DFT results

* antipolar orthorhombic (Pbca) HfO2, clamped to the polar phase's (111) plane at -2% biaxial strain, in its own lowest orientation: r2SCAN+rVV10 effective coordination number of hafnium 6.8, mean bond length of hafnium atoms 2.120 angstrom, effective coordination number of oxygen 3.4, mean bond length of oxygen atoms 2.118 angstrom